* tetragonal Pt-Mn compound PtMn (space group P4/mmm), +3% biaxial strain in (100), no Poisson relaxation: PBEsol+DMFT long-time d-shell moment in the paramagnet (maximum over sites) 3.895 Bohr magnetons, maximum equal-time d-shell moment 4.004 Bohr magnetons
* rhombohedral Ge2Si5 (space group R3m): PBEsol unit cell dimension a 3.886 angstrom, lattice parameter c 66.59 angstrom, density 3.268 g/cm³, nearest-neighbor distance averaged over all atoms 2.365 angstrom